NbCrS4 in P-6m2, no. 187, +0.5% biaxial strain parallel to (0001); rev-vdW-DF2 (remark: doubtful); DOS near EF (about ±0.2 eV) 0.494 states/eV per atom; strain-induced change in total energy 0.693 meV per atom; avg. in-plane stress (+ = tension) 1.180 GPa
ZnMgCl4 in P-4m2, no. 115, uniaxially strained by -2% along [110]; rev-vdW-DF2 (remark: doubtful); orientationally averaged effective hole mass (harmonic average) 1.771 m₀
Al2Se3 in R3, +2.25% biaxial strain in the (0001) plane, other dimensions held; DFT (PBEsol); electron effective mass m* 0.17 m₀
BiLiCs2Br6 in Fm-3m, no. 225, uniaxially strained by +0.5% along [111]; MACE-MPA-0 (machine-learned potential); atomic volume 36.8 Å³ per atom